Simulation summary

compound & symmetry & case & method & result \\
\hline
Ge3SeS2 & P21/m & - & r2SCAN+rVV10 & Ge–S nearest-neighbor distance 2.44 angstrom; Ge–Se nearest-neighbor distance 2.53 angstrom \\
Sr$_{2}$NH & R$\bar{3}$m & at 300 K & r2SCAN & 50% thermal conductivity accumulation frequency at 100 nm grain size 80 cm-1; 90% thermal conductivity accumulation frequency at 100 nm grain size 156 cm-1 \\